Simulation summary

compound	space group	case	theory	result
tetragonal Sr₂Pt₄GaAl₃ intermetallic	P-4m2	neutral Pt vacancy defect (Vac_{Pt}) (site 2 of 3), 30-site supercell	HSE06 hybrid DFT	near-Fermi-level density of states (DOS, window half-width ≈ 0.4 eV) 0.363 states/eV per atom
rhombohedral PtCu₆ intermetallic	R-3	-	r2SCAN meta-GGA	near-Fermi-level density of states (DOS, window half-width ≈ 0.4 eV) 0.304 states/eV per atom
L12 Cu₃Pd	-	substitutional Mo on the Pd site (Mo_{Pd}), x_Mo = 12.5%	r2SCAN meta-GGA	near-Fermi-level density of states (DOS, window half-width ≈ 0.4 eV) 0.471 states/eV per atom
trigonal Hf₃S₅Te	P3m1	substitutional As on the S site (As_{S}) (site 3 of 5), substituted fraction x = 1/20	rVV10	near-Fermi-level density of states (DOS, window half-width ≈ 0.4 eV) 0.208 states/eV per atom
Sr3CaAl8	Cm	neutral Al vacancy (site 1 of 4), 36-atom cell	r2SCAN-L	near-Fermi-level density of states (DOS, window half-width ≈ 0.4 eV) 0.496 states/eV per atom
rhombohedral PtCu₃ intermetallic	R-3m	substitutional Zn on the Cu site (Zn_{Cu}) (site 2 of 4), x_Zn = 4.17%	r2SCAN+D3(BJ)	near-Fermi-level density of states (DOS, window half-width ≈ 0.4 eV) 0.340 states/eV per atom
tetragonal Sc₅RhAg₄ intermetallic	P4/mmm	substitutional Hf on the Sc site (Hf_{Sc}) (next to 8 Ag), substituted fraction x = 1/20	r2SCAN meta-GGA	near-Fermi-level density of states (DOS, window half-width ≈ 0.4 eV) 0.784 states/eV per atom
tetragonal Mn₂Au₃Al intermetallic	P4mm	neutral Au vacancy defect (Vac_{Au}) (next to 5 Au and 5 Mn), 24-site supercell	r2SCAN meta-GGA	near-Fermi-level density of states (DOS, window half-width ≈ 0.4 eV) 0.312 states/eV per atom; degree of spin polarisation around E_F -3.92 %; total spin moment per cell 34.63 μB; maximum spin magnetic moment on a single atom 4.327 μB